Computed values

## K2CdHgSb2 (space group P-6m2)
GGA-PBEsol results
volume: 34 Å³ per atom

## MoHf3C4 (space group Cmmm, No. 65)
DFT-LDA results
density of states within about 0.2 eV of the Fermi level: 0.359 states/eV per atom

## InCdLiSe3 (space group Cm, No. 8), biaxial ε∥ = +2.4%, (001) plane
GGA-PBEsol results
remark: doubtful
static permittivity: 10

## TiSiC2 (space group Pmn2_1, No. 31)
HSE results
theoretical smallest direct gap: 1.972 eV
hole mass (harmonic mean over directions): 1.246 m_e

## YGd3O (space group Pm-3m, No. 221), at 0.5 GPa
GGA-PBEsol results
net moment: 4.3 μB per atom

## Zr2CuAl (space group Pmmm)
HSE results
remark: doubtful: it includes the strain energy of another functional's geometry
energy of formation: -0.3 eV per atom

## Cu2In2SO3 (space group Cm)
evGW0@PBEsol results
theoretical band gap: 1.1 eV

## Sn3PbSe2S2 (space group Cmmm, No. 65)
LAK results
volume: 28 Å³ per atom